Calculated properties

HSE12s predicts that TiV2Mn in #71 has a density of states within about 0.2 eV of the Fermi energy of 0.688 states/eV per atom and an avg. Fermi velocity v_F of 3.777 10⁵ m/s. r²SCAN+rVV10 predicts that the (100) surface of CuZn2Al in Pmmn (4.3 Å film) has a density of states within about 0.2 eV of the Fermi energy of 0.292 states/eV per atom. vdW-DF gives a (110) slab of Sr2Sn2Bi in #65 (8.7 Å thin film) a density of states within about 0.2 eV of the Fermi energy of 0.582 states/eV per atom. r²SCAN+SOC predicts that the (010) surface of Ca2YAu3 in Cmmm (22.8 Å film) has a density of states within about 0.2 eV of the Fermi energy of 0.568 states/eV per atom. PBEsol gives a (11-20) slab of SrAgCu in #187 (11.2 Å thin film) a density of states within about 0.2 eV of the Fermi energy of 0.406 states/eV per atom. rev-vdW-DF2 predicts that a sheet of WReS2Se2 in #8 (2-layer) has a density of states within about 0.2 eV of the Fermi energy of 0.445 states/eV per atom. PBEsol gives a (11-20) slab of LaYBiTe in #160 (4.5 Å thin film) a density of states within about 0.2 eV of the Fermi energy of 0.724 states/eV per atom. LDA gives a (100) slab of Co3Ni in #59 (11.9 Å thin film) a density of states within about 0.2 eV of the Fermi energy of 0.932 states/eV per atom, a degree of spin polarisation around E_F of -60.58 % and a largest local spin magnetic moment μ_spin of 1.675 μB. r2SCAN predicts that a (110) slab of Mg4Ag5Zn in #123 (6.9 Å thin film) has a density of states within about 0.2 eV of the Fermi energy of 0.326 states/eV per atom. HSE06 predicts that a (10-11) film of Co2PtNi2 (about 9 Å thick (on the ordered crystal's own axes), with Fe for the outermost Co) has a density of states within about 0.2 eV of the Fermi energy of 0.317 states/eV per atom, a degree of spin polarisation around E_F of -17.21 % and a largest local spin magnetic moment μ_spin of 3.363 μB. r2SCAN predicts that a (001) film of strontium monogermanide (SrGe) (~10 Å thick) (remark: doubtful) has a density of states within about 0.2 eV of the Fermi energy of 0.282 states/eV per atom. r2SCAN gives a (100) slab of RhGa3 in #136 (6.5 Å thin film) a density of states within about 0.2 eV of the Fermi energy of 0.462 states/eV per atom. r2SCAN predicts that a (101) film of CaY4Pt5 (about 10 Å thick ({510} on the underlying cubic axes), with Au for the outermost Pt) has a density of states within about 0.2 eV of the Fermi energy of 0.547 states/eV per atom. r2SCAN gives the (11-20) surface of UCu2P2 in P-3m1 (5.8 Å film) (remark: doubtful: the cell isn't fully relaxed) a density of states within about 0.2 eV of the Fermi energy of 0.464 states/eV per atom, a degree of spin polarisation around E_F of 64.00 % and a largest local spin magnetic moment μ_spin of 2.293 μB. r²SCAN+rVV10 gives KNa2CrO4 in #121 a density of states within about 0.2 eV of the Fermi energy of 0.280 states/eV per atom, a degree of spin polarisation around E_F of 100 % and a largest local spin magnetic moment μ_spin of 0.817 μB. r²SCAN+D3(BJ)+SOC predicts that MoRh2Al in #123 has a density of states within about 0.2 eV of the Fermi energy of 0.328 states/eV per atom and an avg. Fermi velocity v_F of 5.877 10⁵ m/s.